Calculated properties

[PET-MAD-S 1.6 (machine-learned potential)] Zr3GeO8 (space group I-42m), ε_[110] = +1%, uniaxial: E_strained − E_unstrained = 1.072 meV atom⁻¹, σ (uniaxial, tension positive) = 3.034 GPa
[DFT (LDA)] rock-salt PbSe, +0.8% equibiaxial strain in (110): E_strained − E_unstrained = 1.022 meV atom⁻¹, mean in-plane stress σ∥ (positive = tensile) = 0.804 GPa
[PET-MAD-S 1.6 (machine-learned potential)] Mg5ZnO6 (space group C2/m), -2% biaxial strain in the (001) plane: E_strained − E_unstrained = 9.361 meV atom⁻¹, mean in-plane stress σ∥ (positive = tensile) = -8.296 GPa
[PET-MAD-S 1.6 (machine-learned potential)] ScGaO3 (space group Pnma), uniaxially strained by +1.5% along [001], zero transverse strain: E_strained − E_unstrained = 2.350 meV atom⁻¹, σ (uniaxial, tension positive) = 4.970 GPa
[GFN1-xTB (tight binding)] SiGe (space group Pmna), applied [100]–[010] shear of +3%: E_strained − E_unstrained = 1.991 meV atom⁻¹, shearing stress (τ) = 0.914 GPa
[RPBE] ZrO2 (space group P4_2/nmc), ε_[001] = -2.4%, uniaxial: E_strained − E_unstrained = 4.867 meV atom⁻¹, σ (uniaxial, tension positive) = -5.962 GPa
[CHGNet 0.3.0 (machine-learned potential)] AgCrSe2 (space group R3m), -0.5% equibiaxial strain in (0001): E_strained − E_unstrained = 0.103 meV atom⁻¹, mean in-plane stress σ∥ (positive = tensile) = -0.153 GPa
[DFT-PBE] GaAlN2 (space group P3m1), +2% equibiaxial strain in (0001): E_strained − E_unstrained = 11.37 meV atom⁻¹, mean in-plane stress σ∥ (positive = tensile) = 7.842 GPa
[MACE-MPA-0 (machine-learned potential)] InGa2AlO6 (space group R3), -4.5% equibiaxial strain in (0001): E_strained − E_unstrained = 57.97 meV atom⁻¹, mean in-plane stress σ∥ (positive = tensile) = -21.15 GPa
[PET-OMat-S (machine-learned potential)] moganite (SiO2), ε_[001] = +2%, uniaxial (remark: doubtful): E_strained − E_unstrained = 0.838 meV atom⁻¹, σ (uniaxial, tension positive) = 1.117 GPa
[DFT-PBE] rock-salt NaI, +2.4% equibiaxial strain in (001): E_strained − E_unstrained = 3.702 meV atom⁻¹, mean in-plane stress σ∥ (positive = tensile) = 0.669 GPa
[PBE+D3(BJ)] chalcopyrite CdSiAs2, +1.5% equibiaxial strain in (001): E_strained − E_unstrained = 2.626 meV atom⁻¹, mean in-plane stress σ∥ (positive = tensile) = 1.133 GPa
[SevenNet-0+D3(BJ) (machine-learned potential)] Al4As3Sb (space group Cm), +4.5% biaxial strain in the (010) plane: E_strained − E_unstrained = 34.38 meV atom⁻¹, mean in-plane stress σ∥ (positive = tensile) = 4.907 GPa
[DFT-PBEsol] Ba2CuO2Cl (space group R-3m), -1% biaxial strain in the (0001) plane: E_strained − E_unstrained = 1.389 meV atom⁻¹, mean in-plane stress σ∥ (positive = tensile) = -0.826 GPa
[GFN1-xTB (tight binding)] W2Mo2S5Se3 (space group P3m1), +3.6% biaxial (0001) strain at constant perpendicular cell length (remark: doubtful: it relaxed to a cell whose proportions differ from the given one's by over 8%): E_strained − E_unstrained = 27.69 meV atom⁻¹, mean in-plane stress σ∥ (positive = tensile) = 6.401 GPa
[bond-order (force field)] Cd2SeTe (space group R3m), +3% biaxial strain in the (0001) plane, other dimensions held: E_strained − E_unstrained = 16.91 meV atom⁻¹, mean in-plane stress σ∥ (positive = tensile) = 2.745 GPa
[MACE-MPA-0 (machine-learned potential)] GeY2S4 (space group I-4m2), ε_[001] = +2.25%, uniaxial: E_strained − E_unstrained = 4.265 meV atom⁻¹, σ (uniaxial, tension positive) = 2.427 GPa
[Stillinger-Weber (force field)] 10H-ZnS (space group P63mc), +3% uniaxial strain along [11-20]: E_strained − E_unstrained = 3.456 meV atom⁻¹, σ (uniaxial, tension positive) = 2.077 GPa
[DFT (LDA)] α-PbO (space group P4/nmm), -1% equibiaxial strain in (001): E_strained − E_unstrained = 1.692 meV atom⁻¹, mean in-plane stress σ∥ (positive = tensile) = -1.466 GPa
[SevenNet-0 (machine-learned potential)] C, sheet, both in-plane lattice constants changed by +1.2%: E_strained − E_unstrained = 8.987 meV atom⁻¹, avg. in-plane σ2D (tension > 0) = 4.451 N/m
[CHGNet 0.3.0 (machine-learned potential)] cubic spinel CdIn2O4, ε_[110] = +1%, uniaxial: E_strained − E_unstrained = 0.426 meV atom⁻¹, σ (uniaxial, tension positive) = 0.914 GPa
[MEAM (force field)] Fe2Co2Ni (space group R3m), uniaxially strained by +1.5% along [11-20], zero transverse strain: E_strained − E_unstrained = 2.303 meV atom⁻¹, σ (uniaxial, tension positive) = 4.242 GPa
[PW91] HfSSe, sheet, +1.6% biaxial strain in its plane: E_strained − E_unstrained = 5.257 meV atom⁻¹, avg. in-plane σ2D (tension > 0) = 1.343 N/m
[rigid-ion Morse (force field)] SrCaTi2O6 (space group I-42m), -3.6% biaxial (001) strain at constant perpendicular cell length: E_strained − E_unstrained = 39.94 meV atom⁻¹, mean in-plane stress σ∥ (positive = tensile) = -16.69 GPa